Simulation summary

When CuPt-ordered In₀.₅Ga₀.₅Sb in R3m is calculated with DFT-PBEsol, the lowest optical-branch frequency at the BZ center (negative for an imaginary mode) is 34.26 cm-1.
When L12-ordered Fe₃Pt is calculated with CHGNet 0.3.0 (machine-learned potential), the lowest optical-branch frequency at the BZ center (negative for an imaginary mode) is -34.04 cm-1.
We ran DFT-r2SCAN on ScGaO₃ in R32 and found that its lowest optical-branch frequency at the BZ center (negative for an imaginary mode) is 174.7 cm-1.
We ran MACE-MPA-0 (machine-learned potential) on Zr₂HfO₆ in P3̄m1 (at 2.5 gigapascals) and found that its lowest optical-branch frequency at the BZ center (negative for an imaginary mode) is 87.44 cm-1.
When LiAlPCl in R3m is calculated with PET-OMAD-S (machine-learned potential), the lowest optical-branch frequency at the BZ center (negative for an imaginary mode) is -67.41 cm-1.
When SnSi2Ge3 in I-4m2 is calculated with SevenNet-l3i5 (machine-learned potential), the lowest optical-branch frequency at the BZ center (negative for an imaginary mode) is 67.62 cm-1.
We ran DFT-PBE on MgZnSe2 in P3m1 and found that its lowest optical-branch frequency at the BZ center (negative for an imaginary mode) is 53.74 cm-1.
We ran CHGNet 0.3.0 (machine-learned potential) on FeSi-type RuSi in P2₁3 (+0.75% isotropic strain within the (001) plane) and found that its lowest optical-branch frequency at the BZ center (negative for an imaginary mode) is 77.01 cm-1.
We ran DFT-r2SCAN on B₄P₃N in P4̄3m and found that its lowest optical-branch frequency at the BZ center (negative for an imaginary mode) is 347.2 cm-1.
When Li₃Zn in Fm3̄m is calculated with DFT-PBE, the lowest optical-branch frequency at the BZ center (negative for an imaginary mode) is 173.4 cm-1.
We ran DFT (LDA) on GeSi2 in Imm2 (+0.8% biaxial strain in the (001) plane) and found that its lowest optical-branch frequency at the BZ center (negative for an imaginary mode) is 105.1 cm-1.
We ran GFN1-xTB (tight binding) on ordered In₀.₅Ga₀.₅N in P4̄m2 (under uniaxial strain of +3% in the [001] direction) and found that its lowest optical-branch frequency at the BZ center (negative for an imaginary mode) is 103.7 cm-1.
We ran Stillinger-Weber (force field) on wurtzite HgSe in P63mc and found that its lowest optical-branch frequency at the BZ center (negative for an imaginary mode) is 45.46 cm-1.
We ran PET-OMAD-S (machine-learned potential) on Hf₅Zr₂C₇ in C2/m and found that its lowest optical-branch frequency at the BZ center (negative for an imaginary mode) is 100.2 cm-1.
When In₂GaP₃ in P3m1 is calculated with RPBE, the lowest optical-branch frequency at the BZ center (negative for an imaginary mode) is 50.86 cm-1.
We ran r²SCAN+rVV10 on BN in P6̄m2 (+1% isotropic strain within the (0001) plane) and found that its lowest optical-branch frequency at the BZ center (negative for an imaginary mode) is 56.52 cm-1.
When L12 Pd₃Sn is calculated with DFT-PBE, the lowest optical-branch frequency at the BZ center (negative for an imaginary mode) is 103.6 cm-1.
We ran MACE-MPA-0 (machine-learned potential) on SrAgNiAs₂ in I4̄m2 and found that its lowest optical-branch frequency at the BZ center (negative for an imaginary mode) is -31.43 cm-1.
We ran SevenNet-0+D3(BJ) (machine-learned potential) on HfPtS₄ in P2/m (-2.4% isotropic strain within the (100) plane) and found that its lowest optical-branch frequency at the BZ center (negative for an imaginary mode) is 41.68 cm-1.
We ran PBE+D3(BJ) on InBNSb in P3m1 and found that its lowest optical-branch frequency at the BZ center (negative for an imaginary mode) is 65.96 cm-1.
When Na2MgSn in P63/mmc is calculated with DFT-PBEsol, the lowest optical-branch frequency at the BZ center (negative for an imaginary mode) is 48.01 cm-1.
We ran PET-MAD-S 1.6 (machine-learned potential) on SnSi₅ in P3m1 (+0.5% isotropic strain within the (0001) plane) and found that its lowest optical-branch frequency at the BZ center (negative for an imaginary mode) is 69.13 cm-1.
When SbAl₃PAs₃ in Pm is calculated with DFT-PBEsol, the lowest optical-branch frequency at the BZ center (negative for an imaginary mode) is 45.16 cm-1.
When diopside (CaMgSi₂O₆) in C2/c is calculated with DFT-r2SCAN, the lowest optical-branch frequency at the BZ center (negative for an imaginary mode) is 113.8 cm-1, the ε_∞ (isotropic average) is 2.854 and the static refractive index n(0) averaged over directions is 1.689. Experiment gives it a refractive index of 1.65 (diopside, at 589 nm, single value listed).